Computed values

[r2SCAN+rVV10 on rescaled rev-vdW-DF2 geometries] Ti in place of one Al atom 2.9 Å below the Al-terminated NiAl(100) surface (remark: the same calculation in rev-vdW-DF2 missed its lab check on pure metals; the clean slab may be magnetic): substitution energy (Ti taken from solid Ti, Al returned to solid Al) = 0.43 eV
[RPBE on rescaled rev-vdW-DF2 geometries] Si-terminated C49-TiSi2(021) with one Ti atom 1.3 Å below the surface replaced by Ru, axes labelled so that a < c < b (remark: the same calculation in rev-vdW-DF2 missed its lab check on pure metals; the real surface would probably be partly covered by its own adatoms): substitution energy (Ru taken from solid Ru, Ti returned to solid Ti) = 0.98 eV, segregation energy (from the like site 4.5 Å deep, negative if this site is favored) = -0.64 eV
[PBEsol on r2SCAN geometries] gold in place of an molybdenum atom in amorphous Mo2C, mean value over the sites sampled (remark: not checked against measurements; a learned potential made the glass): substitution energy (against bulk Au and bulk Mo) = 1.25 eV
[RPBE on r2SCAN geometries] palladium in place of an titanium atom in amorphous Ti42Si8N50, mean value over the sites sampled (remark: not checked against measurements; a learned potential made the glass): substitution energy (against bulk Pd and bulk Ti) = 2.47 eV